Simulation summary

Task: estimate the DFT-r2SCAN result for tetragonal BaAuAlSn<sub>2</sub> (I4mm, #107).
Answer: PDOS(E<sub>F</sub>) of barium 5d orbitals per eV per atom of Ba 0.26, PDOS(E<sub>F</sub>) of gold 5d orbitals per eV per atom of Au 0.093, PDOS(E<sub>F</sub>) of aluminum 3p orbitals per eV per atom of Al 0.28, PDOS(E<sub>F</sub>) of tin 5s orbitals per eV per atom of Sn 0.067 and PDOS(E<sub>F</sub>) of tin 5p orbitals per eV per atom of Sn 0.40

Q: What does DFT-r2SCAN give for Ba2CaAu2 (P4/mbm)?
A: The volume per atom is 34 Å3/atom.

Q: What does r2SCAN + SOC give for KLaCdCl6 (P-31c)?
A: The VB spin splitting is 0.00 meV, the valence-band spin-splitting coefficient α is 0.00 eV Å, the conduction band spin-splitting energy is 0.00 meV and the spin-splitting coefficient α for conduction electrons is 0.00 eV Å.

Q: What does r2SCAN+rVV10 give for monoclinic AgAs<sub>2</sub>Se<sub>2</sub>Br<sub>2</sub> (C2/m, #12)?
A: The enthalpy of formation is -0.2 eV atom⁻¹.

Q: What does DFT-r2SCAN give for Ti3Nb3Sn2 (Pmm2)?
A: The number of electrons in occupied 5p states per Sn atom is 3.1 and the occupied Sn 5p band centre relative to E<sub>F</sub> is -3.14 eV.

Task: estimate the r2SCAN+rVV10 result for monoclinic KTl<sub>2</sub>IrBr<sub>8</sub> (P2/m, #10).
Answer: number of electrons in occupied 3p states per K atom 6.0, occupied K 3p band centre relative to E<sub>F</sub> -13.16 eV, number of electrons in occupied 6s states per Tl atom 1.7, occupied Tl 6s band centre relative to E<sub>F</sub> -4.60 eV, number of electrons in occupied 6p states per Tl atom 1.1 and number of electrons in occupied 5d states per Ir atom 7.5

Q: What does DFT-r2SCAN give for VBe12 (I4/mmm)?
A: The DOS(E<sub>F</sub>) is 0.14 per eV per atom.

Task: estimate the DFT-r2SCAN result for trigonal SrCaAu<sub>2</sub>Ge<sub>2</sub> (P-3m1, #164).
Answer: average Bader volume per Sr atom 19.5 Å³, average Bader volume per Ca atom 13.8 Å³, average Bader volume per Au atom 29.7 Å³ and average Bader volume per Ge atom 25.0 Å³